Crystal & Functional & Remark & Result \\
\hline
ScCo on H-terminated diamond(110) & r²SCAN with HSE06 band edges & this method failed its lab check & E$_{c}$ − E$_{F}$ at the interface 4.28 eV; E$_{F}$ − E$_{v}$ at the interface 1.02 eV \\
amorphous Hf0.6Sc0.4O1.8 on GaN & r²SCAN with hybrid band edges & a learned potential made the glass & VBO (semiconductor relative to the insulator) 0.957 eV \\